First-principles data

r²SCAN run on MgPdGa6 intermetallic in C2/m, monoclinic finished: average net Bader charge per Mg atom = 1.57 e, average net Bader charge per Pd atom = -1.09 e, average net Bader charge per Ga atom = -0.08 e
r²SCAN+rVV10 run on SbF3 (antimony trifluoride) in C2/m, monoclinic finished: average net Bader charge per Sb atom = 2.25 e, average net Bader charge per F atom = -0.75 e
r²SCAN run on K2CaZn2O4 (potassium calcium zinc oxide) in C2/m, monoclinic finished: average net Bader charge per K atom = 0.83 e, average net Bader charge per Ca atom = 1.53 e, average net Bader charge per Zn atom = 1.15 e, average net Bader charge per O atom = -1.37 e
r²SCAN run on Ca2LaPtO6 (calcium lanthanum platinum oxide) in P2_1/c, monoclinic finished: average net Bader charge per Ca atom = 1.60 e, average net Bader charge per La atom = 2.09 e, average net Bader charge per Pt atom = 1.81 e, average net Bader charge per O atom = -1.18 e
r²SCAN run on Pr2Ta2O7Cl2 in C2/m finished: average net Bader charge per Pr atom = 2.24 e, average net Bader charge per Ta atom = 3.02 e, average net Bader charge per O atom = -1.29 e, average net Bader charge per Cl atom = -0.76 e
r²SCAN run on LaBi3V4O16 (lanthanum bismuth vanadium oxide) in C222, orthorhombic finished: average net Bader charge per La atom = 2.26 e, average net Bader charge per Bi atom = 2.15 e, average net Bader charge per V atom = 2.25 e, average net Bader charge per O atom = -1.11 e
r²SCAN+U run on CrIrO4 (chromium iridium oxide) in P2/c, monoclinic finished: average net Bader charge per Cr atom = 1.97 e, average net Bader charge per Ir atom = 1.99 e, average net Bader charge per O atom = -0.99 e
r²SCAN+rVV10 run on InSbTe2 in P2_1/m, monoclinic finished: average net Bader charge per In atom = 0.56 e, average net Bader charge per Sb atom = 0.45 e, average net Bader charge per Te atom = -0.51 e
r²SCAN+rVV10 run on Ra4AsBr4 in C2/m, monoclinic finished: average net Bader charge per Ra atom = 1.39 e, average net Bader charge per As atom = -2.03 e, average net Bader charge per Br atom = -0.88 e
r²SCAN run on YMg4Cu in Pmma finished: average net Bader charge per Y atom = 1.28 e, average net Bader charge per Mg atom = 0.74 e, average net Bader charge per Cu atom = -3.86 e
r²SCAN+U run on Lu2CuB4O10 in P21/c finished: average net Bader charge per Lu atom = 2.26 e, average net Bader charge per Cu atom = 1.23 e, average net Bader charge per B atom = 2.43 e, average net Bader charge per O atom = -1.55 e
r²SCAN run on PdSnP (palladium tin phosphide) in P2_1/c, monoclinic finished: average net Bader charge per Pd atom = -0.40 e, average net Bader charge per Sn atom = 0.75 e, average net Bader charge per P atom = -0.35 e
r²SCAN+rVV10 run on Mg2K2SbAs in P4mm, tetragonal finished: average net Bader charge per K atom = 0.75 e, average net Bader charge per Mg atom = 1.56 e, average net Bader charge per Sb atom = -2.29 e, average net Bader charge per As atom = -2.33 e
r²SCAN+rVV10 run on ordered InSe0.5S0.5 in P3m1, trigonal finished: average net Bader charge per In atom = 0.89 e, average net Bader charge per Se atom = -0.77 e, average net Bader charge per S atom = -1.01 e
r²SCAN run on RbEr2Cu3Se5 (rubidium erbium copper selenide) in Cmcm, orthorhombic finished: average net Bader charge per Rb atom = 0.81 e, average net Bader charge per Er atom = 1.87 e, average net Bader charge per Cu atom = 0.35 e, average net Bader charge per Se atom = -1.12 e
r²SCAN run on ScZr3 in Imm2 finished: average net Bader charge per Sc atom = 1.12 e, average net Bader charge per Zr atom = -0.37 e
r²SCAN run on AmCa2SbO6 in Pc, monoclinic finished: average net Bader charge per Ca atom = 1.59 e, average net Bader charge per Am atom = 2.09 e, average net Bader charge per Sb atom = 3.03 e, average net Bader charge per O atom = -1.38 e
r²SCAN run on La3Mg3TlIn2 intermetallic in P-62m, hexagonal finished: average net Bader charge per La atom = 1.29 e, average net Bader charge per Mg atom = 1.22 e, average net Bader charge per Tl atom = -2.81 e, average net Bader charge per In atom = -2.35 e
r²SCAN run on Ag2AuBi intermetallic in P4/mmm, tetragonal finished: average net Bader charge per Ag atom = 0.06 e, average net Bader charge per Au atom = -0.48 e, average net Bader charge per Bi atom = 0.35 e
r²SCAN run on AgZnF4 in P21/c finished: average net Bader charge per Ag atom = 1.29 e, average net Bader charge per Zn atom = 1.55 e, average net Bader charge per F atom = -0.71 e
r²SCAN run on YTh2P3 in Immm finished: average net Bader charge per Y atom = 1.80 e, average net Bader charge per Th atom = 1.93 e, average net Bader charge per P atom = -1.89 e
r²SCAN+U run on CrFeLaCaO6 in Pc, monoclinic finished: average net Bader charge per Ca atom = 1.61 e, average net Bader charge per La atom = 2.16 e, average net Bader charge per Fe atom = 1.92 e, average net Bader charge per Cr atom = 2.07 e, average net Bader charge per O atom = -1.29 e
r²SCAN run on La4Ni2Ag intermetallic in Cmcm, orthorhombic finished: average net Bader charge per La atom = 1.07 e, average net Bader charge per Ni atom = -1.45 e, average net Bader charge per Ag atom = -1.37 e
r²SCAN+U run on CaFe2O4 (calcium ferrite) in Pmmn, orthorhombic finished: average net Bader charge per Ca atom = 1.61 e, average net Bader charge per Fe atom = 1.88 e, average net Bader charge per O atom = -1.34 e
r²SCAN run on Pd2Zn intermetallic in I4/mmm, tetragonal finished: average net Bader charge per Pd atom = -0.26 e, average net Bader charge per Zn atom = 0.52 e
r²SCAN run on LaAu3Bi intermetallic in Cmcm, orthorhombic finished: average net Bader charge per La atom = 1.73 e, average net Bader charge per Au atom = -0.74 e, average net Bader charge per Bi atom = 0.49 e
r²SCAN+rVV10 run on K3In2Sb3 (potassium indium antimonide) in Cmcm, orthorhombic finished: average net Bader charge per K atom = 0.76 e, average net Bader charge per In atom = 0.33 e, average net Bader charge per Sb atom = -0.98 e
r²SCAN run on Sr2TcH6 in Fm-3m finished: average net Bader charge per Sr atom = 1.50 e, average net Bader charge per Tc atom = 0.42 e, average net Bader charge per H atom = -0.57 e
r²SCAN+rVV10 run on Sr2Ac2S5 (strontium actinium sulfide) in Cmce, orthorhombic finished: average net Bader charge per Sr atom = 1.54 e, average net Bader charge per Ac atom = 2.02 e, average net Bader charge per S atom = -1.43 e
r²SCAN run on Y3ZnIn3Ge2 (yttrium zinc indium germanide) in P-62m, hexagonal finished: average net Bader charge per Y atom = 1.56 e, average net Bader charge per Zn atom = -0.53 e, average net Bader charge per In atom = -0.36 e, average net Bader charge per Ge atom = -1.53 e
r²SCAN run on Am2O2Se in P-3m1 finished: average net Bader charge per Am atom = 1.92 e, average net Bader charge per O atom = -1.32 e, average net Bader charge per Se atom = -1.20 e
r²SCAN run on LiPd3Al in Cmcm finished: average net Bader charge per Li atom = 0.84 e, average net Bader charge per Pd atom = -0.90 e, average net Bader charge per Al atom = 1.87 e